Computed values

| crystal | symmetry | theory | computed E_gap [eV] | expt. |
|---|---|---|---|---|
| BiTaO4 | Pmn21 | PBEsol0 | 4.06 | BiTaO4 (phase not stated): band gap 2.6 eV |